Computed values

Crystal	Symmetry	System	Method	Remark	Result
C54 titanium disilicide	Fddd, #70	Ag on the Si site (Ag_{Si}), 1 of 24 replaced	BEEF-vdW	doubtful: it includes the strain energy of another functional's geometry	energy of substitution 2.44 eV
Ti3TaCoAl5	P4mm, #99	-	r²SCAN	-	average volume per atom 15.2 Å³/atom
Co3Zn	R-3m, #166	(11-20) facet, film thickness 6.3 Å	PBEsol	-	surface energy γ 2.36 J/m2
Ag3Zn4Al4	P-1, #2	neutral H in an interstitial position (H_{i}), 33-atom cell, chemical potentials of the pure elements	HSE06	doubtful: it includes the strain energy of another functional's geometry	ΔEf 0.72 eV
BaCaSn	Pnma	(010) surface, 7.9 Å film	HSE06	-	⟨dNN⟩ 3.250 Å; vertical distance between the film's topmost and bottommost nuclei 6.034 Å; minimum interatomic distance 3.100 Å
Ge3Si7C2	P3m1, #156	-	TM	-	density of states within about 0.4 eV of the Fermi energy 0.111 states/eV per atom
La2Co2BC3	P1	-	MACE-MPA-0 (machine-learned potential)	-	isotropic aggregate VS 3.111 km s⁻¹; θD from the mean sound velocity 432.0 K
Pd8As2P	C2/m, #12	(100) facet, film thickness 20.2 Å	r²SCAN	-	surface energy γ 1.09 J/m2
Ti2Al	P63/mmc, #194	(10-10) facet, film thickness 7.8 Å	HSE06	-	workfunction 4.00 eV
MgZr2In	P4/mmm, #123	-	PBEsol	-	average volume per atom 21.1 Å³/atom
SrCa3Pt	Pm-3m, #221	Ag on the Pt site (Ag_{Pt}), 25% Ag substitution	rev-vdW-DF2	-	density of states within about 0.4 eV of the Fermi energy 0.697 states/eV per atom
Cd5STe2Se2	C2/m	-	MACE-MPA-0 (machine-learned potential)	-	heat of formation -0.40 eV per atom
In3Ga3P2As4	C222, #21	-	MACE-MPA-0+D3(BJ) (machine-learned potential)	-	bulk modulus B 67 GPa
NbSn2S4Se2	C2/m	sheet, 1 layer	HSE06+D3(BJ)	-	density of states within about 0.2 eV of the Fermi energy 0.166 states/eV per atom
ZrRuAl	P-62m, #189	(10-10) facet, film thickness 14.7 Å	r²SCAN	-	calculated bandgap energy 0.00 eV
ZrTi2SnSe8	-	neutral vacancy on the Ti sublattice (V_{Ti}) in a sheet, 24-atom host supercell	HSEsol	-	EA 5.40 eV